DFT results

Q: What does r²SCAN+D3(BJ) give for VZr2Se5S (Cm)?
A: The total magnetic moment per atom is 0.12 μB per atom.

Task: estimate the PBEsol result for ordered Ca4NBiTe0.5Se0.5 (Amm2) (remark: doubtful).
Answer: average high-frequency dielectric constant 8.942 and direction-averaged n(0) 2.990

Task: estimate the PBEsol+DMFT result for geikielite (magnesium metatitanate) (R-3).
Answer: maximum dynamically screened moment of a d shell in the paramagnetic state 0.040 Bohr magnetons and maximum short-time (τ = 0) d-shell moment 1.168 Bohr magnetons

Task: estimate the PET-OMat-S (machine-learned potential) result for InAl2P2Sb (Cm).
Answer: compression modulus 62 GPa